DFT results

With PBEsol ΔSCF on r2SCAN+rVV10 geometries, we obtain for a surface O atom (bonded to H and Al, and to Zr of the adsorbate; 0.5 Å below the adsorbate-free surface's top heavy atom) beside reacted Zr(NEtMe)4 (turned into C12H33N4Zr (with H from the slab, on O)) on amorphous Al2O3 surface at a coverage of 7.2 OH per nm² (θ = 0.45 nm⁻²) (remark: its lab check passed, but had no case like this; one small patch, and a learned potential made the glass; the surface is metastable, as it has a lower form; other products may be lower) an O 1s core-level binding energy (CLBE, from the surface's pre-adsorption vacuum level, aligned to one measured peak) of 536.88 eV and an O 1s BE shift from the substrate signal of 0.84 eV.
Calculations on a surface O atom (bonded to Hf, and to Ta of the adsorbate; accepting an H bond from O; 0.3 Å below the adsorbate-free surface's top heavy atom) beside the adsorbed product of the step O-H* + Ta(NMe2)5 → O-Ta(NMe2)4* + HNMe2 on hydroxylated monoclinic HfO2(-111) slab carrying 2.3 terminal OH groups, 2.3 bridging OH groups and 2.3 H2O molecules per square nanometer of surface (θ = 0.76 nm⁻²) with r2SCAN ΔSCF on r2SCAN+rVV10 geometries (remark: its lab check passed, but had no case like this; the product may have lower forms) yield an O 1s core-level binding energy (CLBE, from the surface's pre-adsorption vacuum level, aligned to one measured peak) of 534.79 eV, an O 1s BE shift from the substrate signal of 0.05 eV, an O 1s BE shift from the substrate line (initial-state part only) of 0.19 eV and a final-state (screening) contribution to the O 1s binding energy shift from the substrate line of -0.14 eV.
Calculations on a surface O atom (bonded to H and Si, and to Mn of the adsorbate; level with the adsorbate-free surface's top heavy atom) beside the adsorbed product of the step O-Mn(EtCp)* + HCOOH → O-Mn(O2CH)* + EtCpH (earlier: Mn(EtCp)2 binds at O-H and loses EtCp as EtCpH) on α-cristobalite SiO2(101) surface with 4.9 single silanol groups per nm² (θ = 0.61 nm⁻²) with r2SCAN ΔSCF on r2SCAN+rVV10 geometries (remark: its lab check passed, but had no case like this; the product may have lower forms) yield an O 1s core-level binding energy (CLBE, from the surface's pre-adsorption vacuum level, aligned to one measured peak) of 539.18 eV, an O 1s BE shift from the substrate signal of 1.21 eV, an O 1s BE shift from the substrate line (initial-state part only) of 0.84 eV and a final-state (screening) contribution to the O 1s binding energy shift from the substrate line of 0.37 eV.
With r2SCAN ΔSCF on r2SCAN+rVV10 geometries, we obtain for an O atom (in C5H7O2; bonded to C, and to Zr of the surface; accepting an H bond from O) of reacted acetylacetone (enol) (split into C5H7O2 (on Zr) and H (on O)) on bare monoclinic ZrO2(001) (coverage 0.93 per nm²) (remark: its lab check passed, but had no case like this; the surface is metastable, as it has a lower form; other products may be lower) an O 1s core-level binding energy (CLBE, from the surface's pre-adsorption vacuum level, aligned to one measured peak) of 537.76 eV, an O 1s BE shift from the substrate signal of 2.08 eV, an O 1s BE shift from the substrate line (initial-state part only) of 1.23 eV and a final-state (screening) contribution to the O 1s binding energy shift from the substrate line of 0.85 eV.